First-principles data

crystal  space group  case  theory  density of states within about 0.4 eV of the Fermi energy [states/eV per atom]
Ge₃Si₄C₃  Cm  neutral silicon self-interstitial (Siᵢ), periodic cell with 30 atoms  DFT-r2SCAN  0.083
β-Nb₂C  -  -  SCAN  0.433
MgRh₂Ga₄  P4₂/mnm  neutral rhodium monovacancy (V(Rh)), periodic cell with 28 atoms  DFT-PBEsol  0.379
AgSbH6  Fm-3m  -  WC  0.133